Within RPA@PBEsol//r2SCAN+rVV10, the reaction O(surface) + 2 HBr(g) → 2 Br(surface) + H2O(g) on originally bare rutile-type TiO2(110) slab with 3.5 O nm⁻² removed and 2 Br added in place of each (1.15 nm² surface cell) (remark: not checked against measurements; sensitive to the slab's thickness) is found to have a ΔE_r averaged over coverage from 0 to this value of -0.74 eV. Within HSE06//r2SCAN+rVV10, the reaction N(surface) + 3 HCl(g) → 3 Cl(surface) + NH3(g) on initially bare β-Si3N4(10-10), after replacing 4.5 N per nm² by 3 Cl each (1.32 nm² cell) (remark: not checked against measurements; a rebuilt layer, which a real surface needn't reach) is found to have a ΔE_r averaged over coverage from 0 to this value of -3.92 eV and an incremental reaction energy, averaged from 3.0 per nm² up to this coverage of -3.80 eV. Within r2SCAN+rVV10, the reaction O(surface) + 2 HF(g) → 2 F(surface) + H2O(g) on reconstructed fluorinated wurtzite ZnO(10-10) surface bearing F, after replacement of 4.5 O atoms per nm² with 2 F each (1.34 nm² surface cell) (remark: not checked against measurements; a rebuilt layer, which a real surface needn't reach) is found to have a ΔE_r averaged over coverage from 0 to this value of -1.51 eV and an incremental reaction energy, averaged from 3.0 per nm² up to this coverage of -1.36 eV. The reaction OH(surface) + 1/2 F2(g) → F(surface) + 1/2 O2(g) + 1/2 H2(g) on α-quartz SiO2(0001) with 9.7 geminal silanols per nm², after replacing 6.3 OH per nm² by F (1.44 nm² cell) was studied in rev-vdW-DF2//r2SCAN+rVV10 (remark: not checked against measurements), where its ΔE_r averaged over coverage from 0 to this value equals -0.45 eV.